mBEEF run on Mo4ReS9Te (Cm), -2.4% biaxial strain in the (001) plane finished: density of states within about 0.4 eV of the Fermi level = 0.450 states/eV per atom, spin polarisation near the Fermi level = 13.80 %, largest spin moment on one atom = 0.361 μB
PBEsol run on ordered Nb2In0.5Ga0.5C (P-6m2), -2.4% biaxial strain in the (0001) plane finished: calculated band gap = 0.00 eV
PBEsol run on TaSbRh6 (P4/mmm), -3.6% uniaxial strain along [110] finished: calculated band gap = 0.00 eV
LDA run on trizinc diantimonide (Zn3Sb2) (C2/m), +1.2% biaxial strain in the (010) plane finished: volume = 23.5 Å³ per atom
rMS-RPBEl run on Hf3MnPd12 (P4/mmm), +4.5% shear strain between [001] and [110] finished: net moment = 0.28 μB per atom
PBEsol run on GaBP2 (P3m1), +1.6% biaxial strain in the (11-20) plane finished: energy relative to the unstrained cell = 7.017 meV/atom, mean in-plane stress, positive in tension = 4.326 GPa
PBEsol run on Ti3Mo2Al (P4/mmm) finished: energy of formation = -0.24 eV per atom
MACE-MPA-0 (machine-learned potential) run on AuCoS2 (C2/c) finished: volume = 17.0 Å³ per atom
SOGGA run on In7GaSb5As3 (P3m1) finished: volume = 31.1 Å³ per atom
rev-vdW-DF2 run on ordered Ti0.75Zr0.25S2 (R-3m) finished: volume = 20.4 Å³ per atom
r2SCAN run on Fe5PdNi6 (Cmmm), -1.5% uniaxial strain along [100] finished: net moment = 1.56 μB per atom
PET-OMat-S (machine-learned potential) run on InTa3Bi5 (P6/mmm) (remark: without LO-TO splitting) finished: top optical phonon = 177 cm⁻¹
PBEsol run on Ga2Al2NAs3 (P3m1) finished: energy of formation = -0.28 eV per atom
r2SCAN run on Sc2AgMg (Cmcm) finished: density of states within about 0.2 eV of the Fermi level = 0.799 states/eV per atom
MS0 run on Hf5MoRu4 (P4/mmm) finished: volume = 16.8 Å³ per atom
BEEF-vdW run on ordered Mg0.25Cd0.75S0.75Se0.25 (Pmmm), -0.75% biaxial strain in the (100) plane finished: volume = 21.1 Å³ per atom